Simulation summary

At the DFT (r2SCAN) level, TiBi2ScO6 (space group R3, rhombohedral) (same cell size and shape as TiBi2FeO6) (remark: doubtful: a missing or small moment may come from starting with too little spin, or none) shows a density of states within about 0.2 eV of the Fermi energy of 0.300 states/eV per atom. According to PET-OMat-S (machine-learned potential), Ti2Mn2VFeAl2 (space group P-4m2, tetragonal) has a frequency of the lowest Γ-point optical mode (negative values denote imaginary frequencies) of 127.0 cm-1. At the mBEEF level, Al2PAs (space group R3m) shows a cell volume per atom of 21.6 Å3/atom. At the hybrid DFT (HSE06) level, Hf4Rh4Sb3As (space group P-43m, cubic) shows a density ρ of 11.02 g/cm3, an average nearest-neighbor distance ⟨dNN⟩ of 2.664 angstrom, a cell length a of 6.180 angstrom and an average of the 4 shortest interatomic distances from the Hf site of 2.676 angstrom. According to DFT (r2SCAN), NaO2Cl (space group C2/c, monoclinic) has a cell volume per atom of 14.5 Å3/atom. According to optB88-vdW, Zr5SSe9 (space group P3m1, trigonal) (biaxially strained by -1% in the (0001) plane) has a theoretical Eg of 0.20 eV. At the r2SCAN+D3(BJ) level, C5H8Te3 (space group C2/c, monoclinic) (under an applied pressure of 4 GPa) shows a cell volume per atom of 12.0 Å3/atom. At the DFT (PBEsol) level, V2Au3Zn (space group P4/mmm) (remark: not the ground state; doubtful) shows a density of states within about 0.2 eV of the Fermi energy of 0.949 states/eV per atom. According to LDA+U, ScTiTaO6 (space group P-31c, trigonal) has an average electron effective mass of 1.46 mₑ. At the DFT (PBEsol) level, Rh2CoAl3 (space group P4/mmm, tetragonal) shows a cell volume per atom of 12.5 Å3/atom. At the QSGW level, InBiSi2O7 (space group C2) shows a theoretical Eg of 6.08 eV. At the DFT (r2SCAN) level, NbTi2O6 (space group P-31m, trigonal) shows a density ρ of 4.918 g/cm3, an average nearest-neighbor distance ⟨dNN⟩ of 1.987 angstrom, a cell length a of 4.997 angstrom, a cell length c of 4.444 angstrom and an average of the 6 shortest interatomic distances from the Ti site of 1.983 angstrom.